Q: What does LAK on r2SCAN geometries give for an O atom (neighbours Ga at 1.88 Å (which has 4 O), Ga at 2.05 Å (5 O), In at 2.16 Å (4 O), Ga at 2.33 Å (6 O); 3.24 Å from the defect) at an O vacancy (charge +1; the missing O was bonded to 1 In, 1 Ga and 1 Zn; nearest metals In at 2.0 Å, Ga at 2.1 Å, Zn at 2.2 Å, Ga at 3.3 Å and Ga at 3.7 Å) in amorphous mixed oxide of indium, gallium and zinc in the atomic proportions 1:4:1 (remark: a learned potential made the glass; this form is never the stable one in HSE06)?
A: The net s spin on the atom (in its PAW sphere) is 0.008 electrons and the net p spin on the atom (in its PAW sphere) is 0.063 electrons.

Q: What does LAK on r2SCAN geometries give for an O atom (bonded to 2 In and 2 Zn; 3.83 Å from the defect) at interstitial H (charge -1; as a hydroxyl; nearest metals Zn at 2.4 Å, Zn at 2.4 Å, In at 2.5 Å, Ga at 2.6 Å and In at 2.6 Å) in InGaZnO4 (amorphous, quench rate = 270 K/ps) (remark: such values missed their lab check; a learned potential made the glass; metals trap two of the electrons, and in HSE06 such forms are almost never as stable as charge +1)?
A: The quadrupole coupling C_Q of ¹⁷O is 2.65 MHz.

Task: estimate the RPBE on rescaled rev-vdW-DF2 geometries result for Sn substituting for one Ta atom at a depth of 4.6 Å in Ta(110) (remark: the same calculation in rev-vdW-DF2 missed its lab check on pure metals).
Answer: substitution energy (Sn taken from solid α-Sn, Ta returned to solid Ta) -0.07 eV

Q: What does r2SCAN meta-GGA give for an O vacancy–N complex near the amorphous Al2O3/bixbyite In2O3(001) interface (a-Al2O3 side of interface 1, d = 5.2 Å) (remark: one site in one model; one charge is only metastable; the same calculation in HSE06 missed its lab check)?
A: The transition level above valence band of bixbyite In2O3 (0/-1) is 1.71 eV.

Q: What does r2SCAN meta-GGA give for As-for-Si substitution at the (111) twin interface in MnP-type NiSi (solute replacing Si at 1.1 Å from the GB plane, coverage of 1 atom per 1.14 nm²) (remark: not checked against measurements)?
A: The segregation energy from a substitutional site in bulk NiSi (negative if bound) is -0.29 eV.

Q: What does harmonic transition-state theory on RPBE//rev-vdW-DF2 give for the elementary step MoO(C6H6)* + * → MoO* + C6H6* on Mo(321) (remark: no saddle was found on the path)?
A: The log10 of the forward rate constant in s⁻¹ (200 °C) is 9.6, the log10 of the forward rate constant in s⁻¹ (300 °C) is 10.4, the log10 of the forward rate constant in s⁻¹ (400 °C) is 11.0 and the log10 of the backward rate constant in s⁻¹ (300 °C, per site at unit coverages) is 10.9.

Q: What does PBE0-D3(BJ)/SMD//B3LYP-D4 give for the cleavage of the Ge–O bond by HF in water for the GeF3-OSiH3 cluster model of oxidized SiGe (1 M etchant, 3 more waters treated explicitly, associative channel) (remark: this method missed its lab check; the change with temperature is unreliable)?
A: The log10 of the Eyring rate per bond in s⁻¹ (80 °C, 1 mol/L of etchant) is 6.3.

Task: estimate the RPBE//rev-vdW-DF2 result for the reaction Ni(dmap)* + H* → Ni* + Hdmap* on Ni(111) (Hdmap: 1-dimethylamino-2-propanol, dmap: 1-dimethylamino-2-propoxide).
Answer: activation barrier from the separately adsorbed reactants 2.19 eV

Q: What does scalar-relativistic MP2 give for the Se–Re pair (neutral atoms, isolated) (lowest-energy state found, classical scattering from the repulsive branch, as a function of c.m. collision energy) (remark: not checked against measurements)?
A: The momentum-transfer cross section (at 100 eV) is 4.79 Å², the momentum-transfer cross section (at 300 eV) is 3.10 Å² and the momentum-transfer cross section (at 1000 eV) is 1.74 Å².

Task: estimate the PBE0-D3(BJ) result for gaseous [InCl2(OAc)]2.
Answer: distance between the two central atoms 3.929 Å

Task: estimate the r2SCAN meta-GGA result for a freestanding NW (wire axis ∥ [100], D = 1.26 nm) of MoSi2 [I4/mmm, no. 139] (30 atoms per unit cell, composition Mo10Si20, T = 300 K, transport along the wire axis) (remark: not checked against measurements).
Answer: ballistic conductance (Fermi level shifted by -0.2 eV) 8.21 G₀, ballistic conductance (Fermi level shifted by -0.1 eV) 7.08 G₀, ballistic conductance (Fermi level shifted by +0.1 eV) 6.78 G₀ and ballistic conductance (Fermi level shifted by +0.2 eV) 7.42 G₀

Task: estimate the detailed balance with unit sticking on optB88-vdW//rev-vdW-DF2 result for CH2NH adsorbed at the (011) face of IrSi with Si termination (axis convention b < a < c) (remark: the same calculation in rev-vdW-DF2 missed its lab check on binding energies).
Answer: log10 of the desorption rate constant in s⁻¹ (200 °C) 1.5, log10 of the desorption rate constant in s⁻¹ (300 °C) 4.4 and log10 of the desorption rate constant in s⁻¹ (400 °C) 6.4

Q: What does ωB97M-V//ωB97X-D3(BJ) give for the gas-phase dissociative ionization e⁻ + C2H3F → CHF=CH⁺ (rearranged) + H + 2 e⁻ (parent molecule: fluoroethylene)?
A: The thermochemical threshold energy at 0 K is 13.44 eV.

Task: estimate the a collision-limit estimate on r2SCAN-D4//PBE0-D3(BJ) result for the gas-phase reaction SnH3(OH) → SnH2(OH) + H (remark: not checked against measurements).
Answer: log10 of an upper bound on the high-pressure rate constant in s⁻¹ (200 °C) -16.0, log10 of an upper bound on the high-pressure rate constant in s⁻¹ (300 °C) -10.2 and log10 of an upper bound on the high-pressure rate constant in s⁻¹ (400 °C) -6.2

Q: What does r2SCAN meta-GGA give for the H-O pair (H(i)–O(As)) in cubic AlAs (charge 0, Cs symmetry, local vibrational mode: the 5th highest of 10 found about its light atoms) (remark: further local modes may be missing)?
A: The share of the mode's kinetic energy (on the defect's O) is 0.51, the share of the mode's kinetic energy (on an Al 1.88 Å from the defect's O, the higher in share of 2 such) is 0.20, the share of the mode's kinetic energy (on an Al 1.88 Å from the defect's O, the lower in share of 2 such) is 0.20 and the angle of the motion from a ⟨100⟩ direction (for the defect's O) is 21 degrees.

Q: What does rev-vdW-DF2//r2SCAN+rVV10 give for the etch step (*Si)3Si• + CCl4(g) → (*Si)3SiCl + CCl3(g) (the dangling bond taking Cl from CCl4) on (111) surface of silicon with every outermost atom terminated by a single hydrogen atom (in-plane cell area of 1.15 nm²) (remark: r2SCAN+rVV10 missed its lab check on barriers; no saddle was found; semilocal DFT tends to lower or remove radicals' barriers; the barrier from the intact adsorbed state is unknown)?
A: The overall barrier (largest rise from any state to a later one, desorption included) is 0.27 eV.

Q: What does PBE0-D3(BJ)//ωB97X-D3(BJ) give for the gas-phase dissociative ionization e⁻ + GeCl3(NMe2) → GeCl3 + NMe2⁺ + 2 e⁻ (remark: not checked against measurements; a ground state's spin is unsure; the ion is taken intact, though it has a lower isomer)?
A: The thermochemical threshold energy at 0 K is 11.59 eV.

Q: What does a collision-limit estimate on r2SCAN-D4//PBE0-D3(BJ) give for the gas-phase reaction [Al(NEt2)3]2 → 2 Al(NEt2)3 (remark: not checked against measurements)?
A: The log10 of an upper bound on the high-pressure rate constant in s⁻¹ (200 °C) is 3.4, the log10 of an upper bound on the high-pressure rate constant in s⁻¹ (300 °C) is 6.6 and the log10 of an upper bound on the high-pressure rate constant in s⁻¹ (400 °C) is 8.9.

Q: What does HSE06 (partly with r2SCAN force constants) + T-matrix and Boltzmann transport give for Sc on C's site in C [Fd-3m] (charge +1, no free-carrier scattering) (remark: the same calculation in r2SCAN missed its lab check on dopants that give free carriers; rough, as its electronic state depends on the k-points)?
A: The lattice thermal conductivity at 300 K (1e17 defects/cm³) is 2590 W/(m K), the lattice thermal conductivity at 300 K (1e18 defects/cm³) is 2400 W/(m K), the lattice thermal conductivity at 300 K (1e19 defects/cm³) is 1550 W/(m K) and the lattice thermal conductivity at 300 K (1e20 defects/cm³) is 533 W/(m K).

Task: estimate the r2SCAN-D4//ωB97X-D3(BJ) result for gaseous H2S2 (name: disulfane) (remark: not checked against measurements).
Answer: anion vertical detachment energy 2.32 eV

Q: What does PW6B95-D3(BJ)//ωB97X-D3(BJ) give for the reactant complex of the gas-phase reaction SiCl3(CH2CH2CH3) + Si(NH2)(OSiH3)3 → SiCl2(NH2)(CH2CH2CH3) + SiCl(OSiH3)3 (singlet; second reactant: a molecular model of an amino group on oxide; surface modeled: silicon oxynitride) (remark: not checked against measurements)?
A: The enthalpy at 298 K relative to the separated reactants is -30.9 kJ/mol.

Q: What does RPBE//rev-vdW-DF2 give for SiH3CH2CHCH2 adsorbed on Si-terminated MnP-type RhSi(011) (axes b < a < c) (remark: the same calculation in rev-vdW-DF2 missed its lab check)?
A: The adsorption energy (negative if bound) is -0.10 eV and the formation energy (against CH4(g), SiH4(g) and H2(g)) is 3.27 eV.

Q: What does HSE06 hybrid DFT give for Zr on Al's site next to a vacancy of Al in wurtzite AlN [P63mc] (in its lowest form at each charge) (remark: not checked against measurements)?
A: The transition level above the valence band top at a hydrostatic volume change of -1.5% (0/-1) is 1.976 eV, the transition level above the valence band top at a hydrostatic volume change of +1.5% (0/-1) is 1.980 eV, the transition level above the valence band top at -2% biaxial strain in the (001) plane (0/-1) is 2.222 eV, the transition level above the valence band top at +2% biaxial strain in the (001) plane (0/-1) is 1.744 eV, the transition level above the valence band top at -1% strain under uniaxial stress along [100] in the most favourable orientation (0/-1) is 2.016 eV and the transition level above the valence band top at +1% strain under uniaxial stress along [100] in the most favourable orientation (0/-1) is 1.932 eV.

Q: What does transition-state theory on r2SCAN+rVV10 give for the reaction [C2HN3]H* + RuO4 → [C2HN3]ORuO2(OH)* at a full inhibitor layer of 1,2,4-triazole (bound by triazole + OH* → C2H2N3* + H2O; 3.4 per nm²), less one molecule per cell, on a-SiO2 (4.1 OH/nm²) (lateral cell area 1.45 nm², under 10 Pa of gas) (remark: not checked against measurements; from a constrained structure, not a true saddle; one patch of a glass that a learned potential made; the slab has a lower form; with estimated vibrations)?
A: The Arrhenius activation energy of the reaction from the adsorbed state (250 °C) is 0.94 eV, the log10 of the prefactor of the reaction from the adsorbed state in s⁻¹ (250 °C) is 11.2, the log10 of the rate constant of the reaction from the adsorbed state in s⁻¹ (250 °C) is 2.1, the log10 of the reverse rate constant in s⁻¹ (250 °C) is -9.7 and the log10 of the reaction probability per collision (250 °C) is -9.2.